Computed values

With r²SCAN, we obtain for polar orthorhombic (Pca21) Hf0.5Zr0.5O2 with Ca on 3.12% of the cation sites and compensating vacancies on 1.56% of the O sites ((001) film at +2% biaxial strain, one quasi-random Zr16Hf15CaO63 cell, lowest unconstrained path found for polarization reversal in 32 formula units) (remark: not checked against measurements; the path passes a structure below both polar states; its saddle is one of uniform reversal) a switching barrier E_b of 10.1 meV per formula unit.

Calculations on polar orthorhombic (Pca21) HfO2 with Cd on 3.12% of the cation sites and compensating vacancies on 1.56% of the O sites (no applied stress, one quasirandom Hf31CdO63 supercell, lowest-energy route found for polarity inversion of 32 f.u., path unconstrained) with GGA-PBEsol (remark: not checked against measurements) yield a switching barrier E_b of 53.4 meV per formula unit.